Calculated properties

Formula	Symmetry	Method	Remark	Calculated smallest direct gap [eV]	expt.
rock-salt PbTe	Fm-3m	PBE+SOC	doubtful: the gap is so narrow that the bands may be crossed or inverted	0.140	smallest direct gap = 0.32 eV (rocksalt, 300 K)
Hf1 N2 O2 W1	Pc	HSE06@PBE	-	2.258	-